Calculated properties

[WC] Al6C6CaMg2 (No. 162) (remark: doubtful: it includes the strain energy of another functional's geometry): mixing energy relative to MgAl2C2 and CaAl2C2 in the P-3m1 structure = 13.82 meV atom⁻¹